Compound & Symmetry & Case & Functional & E_vac − E_CBM [eV] \\
\hline
orthorhombic ordered Sn0.5Ge0.5O2 (010) & #65 & 9.8 Å film & DFT-LDA & 6.6 \\